Simulation summary

[r²SCAN] LaLu3O6 (No. 31): highest Gamma-point phonon wavenumber of the calculated cell = 600.9 cm-1, mixing energy relative to La2O3 and Lu2O3 in the Pnma structure = 21.09 meV atom⁻¹
[GGA-PBEsol] Ti4N2PSe (No. 187) (remark: without LO-TO splitting): maximum zone-center phonon frequency (no LO-TO splitting) = 569 cm-1
[r²SCAN] Ga2Te3 (gallium sesquitelluride) (No. 109): density = 4.850 g cm⁻³, average nearest-neighbour interatomic distance = 2.603 angstrom, lattice parameter a = 7.748 angstrom, lattice constant c = 11.91 angstrom, average nearest-neighbor distance at the 4-coordinate Ga site = 2.645 angstrom [lab value: Ga2Te3 (cubic, F-43m): density 5.57 g/cm³ (298 K)]
[GGA-PBEsol] La4P3Sb (No. 65): density = 5.640 g cm⁻³, average nearest-neighbour interatomic distance = 3.008 angstrom, lattice parameter a = 8.642 angstrom, lattice constant b = 12.20 angstrom, lattice constant c = 4.301 angstrom, average nearest-neighbor distance at the 6-coordinate La site = 3.050 angstrom
[HSE] MoAl5 (No. 189): formation energy = -0.13 eV/atom
[BEEF-vdW] Pb3SeTe2 (No. 71), under biaxial strain of +1% in the (001) plane: volume = 35.1 Å³/atom
[SOGGA11] HfTi3Rh4As4 (No. 215): volume = 17.5 Å³/atom
[GGA-PBEsol] TiZrCu2 (P4mm): theoretical Eg = 0.00 eV
[HISS] CaMn2P2 (P-3m1), -0.75% uniaxial strain along [0001] (remark: doubtful): E(ε) − E(0) = 0.374 meV atom⁻¹, uniaxial stress σ (positive in tension) = -0.787 GPa
[r²SCAN] Sn3N4 (tritin tetranitride) (No. 62) (remark: without LO-TO splitting): maximum zone-center phonon frequency (no LO-TO splitting) = 750 cm-1
[MACE-MPA-0 (machine-learned potential)] Ta6BSi2 (No. 189): lowest optical phonon frequency at Γ (imaginary shown as negative) = 70.10 cm-1
[r²SCAN] KClF2 (No. 166): volume = 22.8 Å³/atom
[HSE] HgGa4P4Se (No. 160), under biaxial strain of +0.75% in the (0001) plane: strain along the (0001) plane normal = -0.346 %
[SevenNet-l3i5+D3(BJ) (machine-learned potential)] Cs2Li2SnO4 (No. 12): lowest optical phonon frequency at Γ (imaginary shown as negative) = 54.45 cm-1
[r²SCAN] Al5PAs3Sb (R3m): electron effective mass = 0.34 m_0
[DFT-LDA] CaSnTe2 (No. 166): electron effective mass = 0.19 m_0
[vdW-DF] TaAgCu4 (No. 216): volume = 14.2 Å³/atom
[DFT-LDA] Ba2In2O5 (barium indium oxide) (No. 123): compression modulus = 115 GPa
[r²SCAN] ScMg3 (No. 194): room-temperature resistivity = 20.1 μΩ cm
[PBE0] MgCd4Te2S3 (No. 8): theoretical Eg = 2.27 eV
[GGA-PBEsol] Mn3Si (trimanganese silicide) (No. 194) (remark: not the ground state): C13 = 116.8 GPa, C33 = 425.6 GPa, C44 = 52.14 GPa, largest single-site spin moment (m_max) = 1.312 μ_B, Poisson's ratio (Hill) = 0.354, aggregate compressional wave velocity VP = 6.198 km s⁻¹ [lab value: Mn3Si (D0_3, Fm-3m): ordered moment 1.72 μB (for Mn, 4.2 K, C site)]
[HSE] BaCaBiF (No. 129): theoretical smallest direct gap = 1.667 eV
[PET-MAD-S 1.6 (machine-learned potential)] InZnF3 (No. 221): volume = 14.0 Å³/atom
[r²SCAN] PdCuO2 (No. 12), constrained to the PdAgO2 lattice: density of electronic states g(E) within roughly 0.2 eV on either side of the Fermi level = 0.286 states/eV per atom
[rVV10] LuFClI (No. 160): compression modulus = 35 GPa
[GGA-PBEsol] ZrMoSi (P-62m) (remark: without LO-TO splitting): maximum zone-center phonon frequency (no LO-TO splitting) = 406 cm-1
[GGA-PBEsol] MgCdZn3Te5 (No. 160) (remark: without LO-TO splitting): maximum zone-center phonon frequency (no LO-TO splitting) = 280 cm-1
[GGA-PBEsol] SrPb3S4 (No. 166), -1% uniaxial strain parallel to [1-100] (remark: doubtful): total (electronic + ionic) dielectric constant = 57.1
[r²SCAN] K2Cs2SSe (No. 99): volume = 40.0 Å³/atom
[GGA-PBEsol] NbTiC (P4/nmm): C33 = 282.2 GPa, C44 = 102.4 GPa, direction-averaged Drude plasma frequency = 4.393 eV, in-plane Drude plasma frequency = 5.270 eV, product of resistivity and electron mean free path, averaged over directions = 11.50 10⁻¹⁶ Ω m², ρλ figure of merit for basal-plane transport = 8.057 10⁻¹⁶ Ω m²
[r²SCAN] In3GaS4Te2 (Cm): volume = 29.7 Å³/atom
[HSE] Sr4AsP11 (No. 1), constrained to the Ba4AsP11 lattice: theoretical Eg = 1.99 eV